Computed values

- FeAsSe (space group P21/c): PBEsol atomic volume 15 Å³ per atom
- Sc2TiAs3 (space group I4/mmm), (110) surface plane, 10.6 Å thick: LDA (VWN) (remark: doubtful: it includes the strain energy of another functional's geometry) γ_surf 0.8 J m-2
- TiNb (space group P4/nmm), (001) surface plane, 19.3 Å thick: r2SCAN mean nearest-neighbor separation 2.801 Å, film thickness (nucleus to nucleus) 17.72 Å, minimum interatomic distance 2.767 Å
- NaYPO4F (space group C2/m), calcium-on-yttrium substitution, sublattice concentration 1/4: r2SCAN+D3(BJ) cell spin magnetic moment 1 Bohr magnetons, maximum spin magnetic moment on a single atom 0.104 Bohr magnetons
- LiSrBi (space group Pnma), (100) surface plane, 4.0 Å thick: r2SCAN+D4 (remark: doubtful: the cells may differ in a second way, such as a distortion that only some of them made, so their differences needn't come from the stated change) theoretical bandgap energy 1.1 eV
- LiInSi2O6 (space group C2/c), (001) surface plane, 10.1 Å thick: r2SCAN mean nearest-neighbor separation 1.682 Å, film thickness (nucleus to nucleus) 9.223 Å, minimum interatomic distance 1.561 Å
- rock salt PbSe (space group Fm-3m), palladium-on-lead substitution, sublattice concentration 1/16: HISS (remark: doubtful: the k-mesh, or the interpolation on it, may be too coarse) cell spin magnetic moment 2 Bohr magnetons, maximum spin magnetic moment on a single atom 1.107 Bohr magnetons
- Y2C3N6 (space group C2/m): PBEsol mean high-frequency relative permittivity 4.658, zero-frequency electronic refractive index (directional average) 2.158
- Sc2S3 (space group Fddd), lanthanum-on-scandium substitution (site 2 of 2), sublattice concentration 1/16: HSE06 energy of substitution 0.1 eV
- Heusler TiCu2Al, arsenic-on-aluminum substitution, sublattice concentration 1/8: r2SCAN energy of substitution 1.6 eV
- Ru2NiAl2 (space group I4mm), (110) surface plane, 6.2 Å thick: HSE06 (remark: doubtful: it includes the strain energy of another functional's geometry) γ_surf 2.1 J m-2
- YSc3Ni4 (space group R-3m), (10-10) surface plane, 3.8 Å thick: GAM DOS within ~0.2 eV of EF 0.832 states/eV per atom